{"formula": "AgH2OCl", "sg": "#51", "xc": "r2SCAN meta-GGA", "Debye temperature ΘD from the average sound velocity [K]": 163.0}
{"formula": "Pd4Ag5", "sg": "Immm", "xc": "r2SCAN meta-GGA", "Debye temperature ΘD from the average sound velocity [K]": 262.4}
{"formula": "BeHg3S4", "sg": "#121", "xc": "DFT (PBEsol)", "Debye temperature ΘD from the average sound velocity [K]": 216.9}
{"formula": "MnCr2GeS6", "sg": "#146", "case": "ordering with R3 symmetry, 38% of pairs unlike", "xc": "PET-OMat-S (machine-learned potential)", "Debye temperature ΘD from the average sound velocity [K]": 436.0}
{"formula": "KInI3", "sg": "#148", "xc": "r2SCAN meta-GGA", "Debye temperature ΘD from the average sound velocity [K]": 100.4}
{"formula": "Mg2ZnBN3", "sg": "#194", "xc": "DFT (PBEsol)", "Debye temperature ΘD from the average sound velocity [K]": 506.6}
{"formula": "Li4Pb2S5O", "sg": "#8", "xc": "DFT (PBEsol)", "Debye temperature ΘD from the average sound velocity [K]": 181.9}
{"formula": "ZrSiSe4", "sg": "#141", "xc": "r2SCAN meta-GGA", "Debye temperature ΘD from the average sound velocity [K]": 303.6}
{"formula": "Cd2Sn3O8", "sg": "#12", "xc": "DFT (PBEsol)", "Debye temperature ΘD from the average sound velocity [K]": 321.6}
{"formula": "In4AlAs4Sb", "sg": "Imm2", "xc": "SevenNet-l3i5 (machine-learned potential)", "Debye temperature ΘD from the average sound velocity [K]": 214.4}
{"formula": "Zn3PbHg2S6", "sg": "P1", "case": "on the lattice of Zn3CdHg2S6", "xc": "r2SCAN meta-GGA", "Debye temperature ΘD from the average sound velocity [K]": 162.6}
{"formula": "Ba3O", "sg": "#67", "xc": "DFT (PBEsol)", "Debye temperature ΘD from the average sound velocity [K]": 109.7}
{"formula": "MgPbSnTe3", "sg": "P3m1", "xc": "r2SCAN meta-GGA", "Debye temperature ΘD from the average sound velocity [K]": 203.2}
{"formula": "IrCu11", "sg": "#12", "xc": "r2SCAN meta-GGA", "Debye temperature ΘD from the average sound velocity [K]": 346.4}
{"formula": "BeHgSiSe4", "sg": "#82", "xc": "DFT (PBEsol)", "Debye temperature ΘD from the average sound velocity [K]": 242.4}
{"formula": "ordered Mg0.5Zn0.5MoO4", "sg": "#3", "xc": "DFT (PBEsol)", "Debye temperature ΘD from the average sound velocity [K]": 435.9}
{"formula": "Cu2GeSeS2", "sg": "Cc", "xc": "r2SCAN meta-GGA", "Debye temperature ΘD from the average sound velocity [K]": 327.7}
{"formula": "In8B2AsPSb8", "sg": "#21", "xc": "MACE-MPA-0 (machine-learned potential)", "Debye temperature ΘD from the average sound velocity [K]": 190.9}
{"formula": "TaPd2Au", "sg": "#166", "xc": "r2SCAN meta-GGA", "Debye temperature ΘD from the average sound velocity [K]": 237.5}
{"formula": "AgAlSiO4", "sg": "#82", "xc": "DFT-LDA", "Debye temperature ΘD from the average sound velocity [K]": 373.1}
{"formula": "Zr2IrCo", "sg": "#166", "case": "using the Ti2IrCo cell parameters", "xc": "DFT (PBEsol)", "Debye temperature ΘD from the average sound velocity [K]": 240.9}
{"formula": "CaB2S4", "sg": "#66", "xc": "DFT (PBEsol)", "Debye temperature ΘD from the average sound velocity [K]": 458.7}
{"formula": "TaW2B4", "sg": "#71", "xc": "DFT (PBEsol)", "Debye temperature ΘD from the average sound velocity [K]": 599.8}
{"formula": "NdSiO", "sg": "#12", "xc": "SevenNet-0 (machine-learned potential)", "remark": "not the ground state", "Debye temperature ΘD from the average sound velocity [K]": 311.6}
{"formula": "Nb2MoSiGe5", "sg": "#5", "xc": "r2SCAN meta-GGA", "Debye temperature ΘD from the average sound velocity [K]": 522.5}
{"formula": "Zr3Se", "sg": "#63", "case": "using the Ti3Se cell parameters", "xc": "DFT (PBEsol)", "Debye temperature ΘD from the average sound velocity [K]": 421.2}
{"formula": "TaMoIrRh", "sg": "#47", "xc": "DFT (PBEsol)", "Debye temperature ΘD from the average sound velocity [K]": 398.4}
{"formula": "Cs2CaCu2S4", "sg": "#12", "xc": "DFT (PBEsol)", "Debye temperature ΘD from the average sound velocity [K]": 233.5}
{"formula": "Ag2Al2S3Te", "sg": "C2", "xc": "DFT (PBEsol)", "Debye temperature ΘD from the average sound velocity [K]": 242.2}
{"formula": "CaIn2Pb", "sg": "#123", "xc": "r2SCAN meta-GGA", "Debye temperature ΘD from the average sound velocity [K]": 173.8}
{"formula": "KZrTe2", "sg": "R3m", "xc": "r2SCAN meta-GGA", "Debye temperature ΘD from the average sound velocity [K]": 214.4}
{"formula": "ordered Ga0.8Al0.2As", "sg": "#82", "xc": "GFN1-xTB (tight binding)", "Debye temperature ΘD from the average sound velocity [K]": 275.7}